Simulation summary

Compound  Case  Method  Remark  Result
O vacancy near the amorphous Y2O3/amorphous SiO2 interface  1.3 Å from interface 1 in a-SiO2, coordinated by 2 Si and 1 Y, EF at the a-Y2O3 VBM, chemical potential referenced to O2 molecules  HISS  one site in one model; includes a wider rearrangement of the stack; not converged with the cell's size; not checked against measurements  formation energy, charge state +2 0.41 eV; formation energy, charge state +1 3.67 eV
Al(CH3CH(CH2)CH3)(Me-amd) adsorbed on Al/Cu-terminated θ-CuAl2(101)  Me-amd: N,N'-dimethylacetamidinate  r2SCAN+rVV10//rev-vdW-DF2  the same calculation in rev-vdW-DF2 missed its lab check  ΔEf [Al(s), CH4(g), NH3(g), H2(g) reference] 5.17 eV
SiHCl2 on PF3-covered, Si-terminated CoSi2(111) (PF3 coverage 1.8 nm⁻²)  simulation cell of 1.12 nm² in the surface plane  r2SCAN+rVV10//rev-vdW-DF2  the same calculation in rev-vdW-DF2 missed its lab check on clean surfaces  E_f [HCl(g)/SiH4(g)/H2(g) reference] -2.82 eV; coverage-induced change in adsorption energy from the clean surface (positive if weaker) -0.02 eV
gallium interstitial near the heterointerface of an amorphous Al2O3 film on amorphous InGa3Zn2O8  1.8 Å into the amorphous InGa3Zn2O8 from interface 1, bonded to 4 O at charge +3, bonded to 3 O + 1 Zn at charge +1, Fermi level at the VBM of amorphous InGa3Zn2O8, against α-Ga  HISS  one site in one model; includes a wider rearrangement of the stack; not converged with the cell's size; a hybrid's energy for a metal is a doubtful reference; not checked against measurements  formation energy, charge state +1 -3.33 eV
As replacing Ga near the interface between an Al2O3 overlayer and cation-terminated In0.5Ga0.5As(001)  3.1 Å into the In0.5Ga0.5As from interface 1, the upper cation-terminated (001) face of In0.5Ga0.5As against Al2O3, at a site bonded to 4 As, Fermi level at the VBM of In0.5Ga0.5As, against grey As and α-Ga  HISS  one site in one model; the defect moves or rebonds away from this site; a hybrid's energy for a metal is a doubtful reference; not checked against measurements  formation energy, charge state 0 2.32 eV
O vacancy capturing one H in amorphous In-Mg-O (In:Mg = 5:1)  averaged over sites, Fermi level at EC, chemical potentials from ½O2 and ½H2  DD-PBE0  a learned potential made the glass; not checked against measurements; only 6 of 12 sites gave a value; some of its traps are shallow in r2SCAN, and may ionise in a larger cell  formation energy of the defect in the -1 charge state 4.48 eV
SiHCl2 adsorbed on Si-terminated IrSi(011) (axes b < a < c) precovered with 4.4 PF3 per nm²  simulation cell of 1.57 nm² in the surface plane  r2SCAN+rVV10//rev-vdW-DF2  the same calculation in rev-vdW-DF2 missed its lab check on clean surfaces  E_f [HCl(g)/SiH4(g)/H2(g) reference] -2.26 eV
CHCHCHCHCH adsorbed on the Rh(100) surface  -  r2SCAN+rVV10//rev-vdW-DF2  the same calculation in rev-vdW-DF2 missed its lab check  E_f (vs. CH4(g), H2(g)) 3.97 eV
SiN(CH3)2 adsorbed on Ru/Si-terminated CsCl-type RuSi(110) precovered with 6.2 C per nm²  0.97 nm² cell  RPBE//rev-vdW-DF2  the same calculation in rev-vdW-DF2 missed its lab check on clean surfaces; the surface itself rearranges; the layer rearranges into a higher form than its reference, and a lower one may exist; an adsorbed state may be short-lived; may include a further rebuilding of the surface  reaction energy of formation from gaseous CH4, NH3, SiH4 and H2 2.33 eV; coverage-induced change in adsorption energy from the clean surface (positive if weaker) 0.94 eV
F interstitial in amorphous In-Ga-Zn-O (In:Ga:Zn = 1:3:2)  site where it relaxes to a fluoride ion in charge state -1, F coordinated to two Ga atoms at 1.97 and 2.20 Å, EF at the CBM, relative to ½F2  HISS  a learned potential made the glass; not checked against measurements; one site in one model  formation energy of the defect in the -1 charge state -3.80 eV
oxygen interstitial near the heterointerface of an amorphous Al2O3 film on amorphous SiO2  d = 4.7 Å from interface 1 (a-Al2O3 side), Al_2O_1 neighbour shell at q = +1, Al_3 at q = -2, EF = EV of a-Al2O3, O2 molecule reservoir  HISS  one site in one model; includes a wider rearrangement of the stack; the defect moves or rebonds away from this site; not converged with the cell's size; its depth differs with its charge; not checked against measurements  formation energy, charge state -2 5.47 eV
H interstitial in amorphous Al-Sn-Zn-O (Al:Sn:Zn = 1:2:4)  averaged across sites, EF at the CBM, relative to half the H2 energy  HISS  a learned potential made the glass; not checked against measurements; some of its traps are shallow in r2SCAN, and may ionise in a larger cell  formation energy of the defect in the -1 charge state -0.31 eV
O vacancy defect near the polar-face SiO2/4H-SiC interface, model no. 3  5.3 Å into the amorphous SiO2 from interface 1, the Si face, (0001), of 4H-SiC against SiO2, at a site bonded to 2 Si, Fermi level at the VBM of 4H-SiC, against O2 molecules  r2SCAN  one site in one model; not checked against measurements  formation energy, charge state +1 6.49 eV; formation energy, charge state 0 6.02 eV
SiHI2/Si-terminated TaSi2(10-12) with an I precoverage of 6.5 nm⁻²  simulation cell of 1.53 nm² in the surface plane  optB88-vdW//rev-vdW-DF2  the same calculation in rev-vdW-DF2 missed its lab check on clean surfaces; the surface itself rearranges; the layer rearranges into a higher form than its reference, and a lower one may exist; the search may have missed a lower arrangement of the layer  E_f [HI(g)/SiH4(g)/H2(g) reference] -1.01 eV
O at an interstitial site in amorphous In-Ga oxide (In:Ga = 2:1 at. ratio)  at a site where it rests at charge 0 as a peroxide ion, with O bonded to Ga at 2.14 Å, In at 2.24 Å, In at 2.44 Å, and O bonded to Ga at 2.05 Å, In at 2.23 Å, In at 2.40 Å, In at 2.63 Å, Fermi level at the conduction band minimum, against ½O2  HSE06  a learned potential made the glass; not checked against measurements, and a related check on crystals missed; a single hole may be bound too weakly; one site in one model; a lower form of another sort isn't counted  formation energy of the defect in the -1 charge state 0.21 eV
one N atom replacing one O atom in a-InGaZnO4 at a reduced density of 4.75 g/cm³  n-type limit (EF at the CBM), chemical potentials set by ½N2 and ½O2, original first shell of the O site: Ga at 1.84 Å, In at 2.04 and 2.11 Å  HSE06 (relaxed in HSE06)  a learned potential made the glass; not checked against measurements, and a related check on crystals missed; one site in one model  formation energy of the defect in the +1 charge state 5.24 eV
H adatom on Ir(211) precovered with 1.8 CH2CHCH2 per nm²  simulation cell of 1.09 nm² in the surface plane  RPBE//rev-vdW-DF2  the same calculation in rev-vdW-DF2 missed its lab check on clean surfaces  E_form (ref. H2(g)) -0.60 eV; coverage-induced change in adsorption energy from the clean surface (positive if weaker) 0.05 eV
atomic hydrogen on the silicon-terminated (112) face of tetragonal WSi2 precovered with chlorine at 9.6 atoms/nm²  simulation cell of 1.24 nm² in the surface plane  RPBE//rev-vdW-DF2  the same calculation in rev-vdW-DF2 missed its lab check on clean surfaces; the surface itself rearranges; the layer rearranges into a lower form than its reference; the search may have missed a lower arrangement of the layer; may include a further rebuilding of the surface  E_form (ref. H2(g)) 0.04 eV; coverage-induced change in adsorption energy from the clean surface (positive if weaker) 0.56 eV
Ni(acac)2 adsorbed on Ni/Si-terminated NiSi(010) (axes b < a < c)  acac: acetylacetonate  RPBE//rev-vdW-DF2  the same calculation in rev-vdW-DF2 missed its lab check; may include a sideways shift of the top layer, which this method favours  ΔEf [Ni(s), CH4(g), H2O(g), H2(g) reference] 11.16 eV
hydrogen interstitial near the heterointerface of an amorphous Al2O3 film on amorphous Si3N4  0.5 Å inside a-Al2O3 from interface 2, coordinated by 1 O (q = +1) or 2 Al (q = -1), EF = EV of a-Si3N4, H2 molecule reference  HSE06  one site in one model; its depth differs with its charge; not checked against measurements  formation energy, charge state +1 -0.89 eV; formation energy, charge state -1 2.72 eV
As vacancy near the interface of Al2O3 on As-terminated GaAs(001)  9.4 Å into the GaAs from interface 1, the upper As-terminated (001) face of GaAs against Al2O3, at a site bonded to 4 Ga, Fermi level at the VBM of GaAs, against grey As  HSE06  one site in one model; not checked against measurements  formation energy, charge state +3 3.08 eV; formation energy, charge state +2 3.20 eV; formation energy, charge state +1 2.92 eV; formation energy, charge state 0 3.68 eV; formation energy, charge state -1 4.33 eV
CHC(ads) on the mixed Sc–Si termination of ScSi(010) (unit cell edges c < a < b)  -  RPBE//rev-vdW-DF2  the same calculation in rev-vdW-DF2 missed its lab check  E_f (vs. CH4(g), H2(g)) 3.53 eV
interstitial H near the interface of HfO2/SiO2 on Si0.75Ge0.25(001) strained to Si  1.3 Å into the amorphous SiO2 from interface 1, the upper (001) face of Si0.75Ge0.25 against SiO2, bonded to 1 Si at charge +1, bonded to 1 Si at charge -1, Fermi level at the VBM of Si0.75Ge0.25, against H2 molecules  HSE06  one site in one model; not checked against measurements  formation energy, charge state -1 1.04 eV
H_i near the m-ZrO2(001)/a-SiO2 interface  distance 0.4 Å into a-SiO2 from interface 1, bonding: 1 O (charge +1), 2 Zr (charge -1), EF = VBM of m-ZrO2, referenced to H2 molecules  HISS  one site in one model; not checked against measurements  formation energy, charge state +1 -4.45 eV
near-interface Si vacancy in HfO2/Si(001)  0.3 Å into the Si from interface 2, the lower (001) face of Si against HfO2, at a site bonded to 2 O + 2 Si, Fermi level at the VBM of Si, against Si  r2SCAN  one site in one model; not converged with the cell's size; not checked against measurements  formation energy, charge state -3 5.08 eV
O vacancy in the near-interface region of amorphous Al2O3 on a single MoS2 layer  6.2 Å inside amorphous Al2O3 from interface 1, site coordinated by 3 Al, Fermi level at the valence band maximum of single-layer MoS2, relative to O2 molecules  r2SCAN+rVV10  one site in one model; not checked against measurements  formation energy, charge state +1 4.96 eV; formation energy, charge state 0 7.20 eV
BH2 on Cl-precovered Ru(0001) (6.9 Cl/nm²)  simulation cell of 1.02 nm² in the surface plane  RPBE//rev-vdW-DF2  the same calculation in rev-vdW-DF2 missed its lab check on clean surfaces  E_f (vs. BH3(g), H2(g)) -0.93 eV; coverage-induced change in adsorption energy from the clean surface (positive if weaker) 0.84 eV
O-vacancy defect in an a-In-Al-O film composition of In:Al = 2:1 (atomic)  average of 3 sites, O surrounded by 2 In + 1 Al, Fermi level set to the CBM, referenced to ½O2  HSE06  a learned potential made the glass; not checked against measurements  formation energy of the defect in the +2 charge state 3.05 eV
CH3N/NiAl(100) (Al-terminated)  -  RPBE//rev-vdW-DF2  the same calculation in rev-vdW-DF2 missed its lab check  E_f [CH4(g)/NH3(g)/H2(g) reference] 0.66 eV
interstitial F in amorphous Ga-Zn oxide (Ga:Zn = 2:1)  at a site where it rests at charge -1 as a fluoride ion, with F bonded to Zn at 1.87 Å, Zn at 2.02 Å, Fermi level at the conduction band minimum, against ½F2  HSE06  a learned potential made the glass; not checked against measurements; one site in one model; includes a lasting rearrangement of the glass  formation energy of the defect in the -1 charge state -4.45 eV
adsorbed H atom on the Si-terminated NiSi2(111) surface precovered with 7.8 Cl atoms/nm²  simulation cell of 1.15 nm² in the surface plane  RPBE//rev-vdW-DF2  the same calculation in rev-vdW-DF2 missed its lab check on clean surfaces  E_form (ref. H2(g)) 0.27 eV; coverage-induced change in adsorption energy from the clean surface (positive if weaker) 0.49 eV
Al vacancy close to the SiO2/Al0.25Ga0.75N interface for the two polar orientations of Al0.25Ga0.75N  3.1 Å into the Al0.25Ga0.75N from interface 1, the metal face, (0001), of Al0.25Ga0.75N against SiO2, at a site bonded to 4 N, Fermi level at the VBM of Al0.25Ga0.75N, against fcc Al  HISS  one site in one model; not converged with the cell's size; a hybrid's energy for a metal is a doubtful reference; not checked against measurements  formation energy, charge state -2 13.27 eV